DFT results

Compound & System & Method & Remark & C_Q (e²qQ/h) of ⁷¹Ga [MHz] \\
\hline
amorphous InGaZnO4 & Ga atom (bonded to 4 O; 3.31 Å from the defect) at interstitial H (charge +1; as a hydroxyl; nearest metals Zn at 2.3 Å, Zn at 2.3 Å, Zn at 2.6 Å, Zn at 2.6 Å and In at 2.8 Å) & HSE06 on r2SCAN geometries & such values missed their lab check; a learned potential made the glass; the sign means little, as η is near 1 & -15.0 \\
amorphous In-Ga-Zn oxide (In:Ga:Zn = 1:1:4) & Ga atom (bonded to 4 O; 3.17 Å from the defect) at interstitial H (charge -1; as a hydroxyl; nearest metals Zn at 2.5 Å, Zn at 2.5 Å, Zn at 2.5 Å, Zn at 2.6 Å and Zn at 3.1 Å) & LAK on r2SCAN geometries & such values missed their lab check; a learned potential made the glass; metals trap two of the electrons, and in HSE06 such forms are almost never as stable as charge +1 & -7.6 \\